- Au7Pd3 in C2/m: OFR2 near-Fermi-level density of states (DOS, window half-width ≈ 0.4 eV) 0.389 states/eV per atom
- Mg2Pd4YZn in R-3m, neutral Vac_Zn defect, 32-atom cell: LAK near-Fermi-level density of states (DOS, window half-width ≈ 0.4 eV) 0.406 states/eV per atom